## Mg2Rh (I4/mmm), interstitial H
r2SCAN results
single-atom hydrogen binding energy in the host: 0.28 eV
effective volume of one added hydrogen atom: 3.2 Å³
net spin moment change of the simulation cell after inserting one hydrogen atom: 0.00 μ_B

## Ca3Y2Pd5 (P4/mmm), H interstitial defect
r2SCAN results
single-atom hydrogen binding energy in the host: 0.54 eV
effective volume of one added hydrogen atom: 2.7 Å³
net spin moment change of the simulation cell after inserting one hydrogen atom: 0.00 μ_B

## DyNiB4 (Pbam), H interstitial defect
r2SCAN results
remark: 4f moments left out
single-atom hydrogen binding energy in the host: -0.96 eV
effective volume of one added hydrogen atom: 2.4 Å³
net spin moment change of the simulation cell after inserting one hydrogen atom: 0.00 μ_B

## PrSmThAl4 (Pmmn), interstitial H
r2SCAN results
remark: 4f moments left out
single-atom hydrogen binding energy in the host: 0.84 eV
effective volume of one added hydrogen atom: -1.6 Å³
net spin moment change of the simulation cell after inserting one hydrogen atom: -1.1 μ_B

## CaBeO2 (I-42d), H interstitial defect
r2SCAN results
single-atom hydrogen binding energy in the host: -2.04 eV
effective volume of one added hydrogen atom: 25.4 Å³
net spin moment change of the simulation cell after inserting one hydrogen atom: 1 μ_B

## BaGdPt2 (Pmmn), H interstitial defect
r2SCAN results
single-atom hydrogen binding energy in the host: 0.48 eV
effective volume of one added hydrogen atom: 13.1 Å³
net spin moment change of the simulation cell after inserting one hydrogen atom: -28.74 μ_B

## ScMg2 (P4/nmm), H interstitial defect
r2SCAN results
single-atom hydrogen binding energy in the host: 1.10 eV
effective volume of one added hydrogen atom: 2.0 Å³
net spin moment change of the simulation cell after inserting one hydrogen atom: -0.77 μ_B

## ScFe2Si2 (I4/mmm), H interstitial defect
r2SCAN results
single-atom hydrogen binding energy in the host: -0.57 eV
effective volume of one added hydrogen atom: 1.8 Å³
net spin moment change of the simulation cell after inserting one hydrogen atom: 0.10 μ_B